Simulation summary

Compound  Case  Theory  Remark  ¹⁷O C_Q [MHz]
low-density a-InGaZnO4 (ρ = 5.24 g/cm³)  O atom (bonded to 3 Ga; 2.58 Å from the defect) at an O vacancy (charge +2; the missing O was bonded to 1 In and 2 Ga; nearest metals Ga at 1.9 Å, Ga at 2.2 Å, In at 2.7 Å, Ga at 3.2 Å and Zn at 3.5 Å)  LAK on r2SCAN geometries  such values missed their lab check; a learned potential made the glass  6.40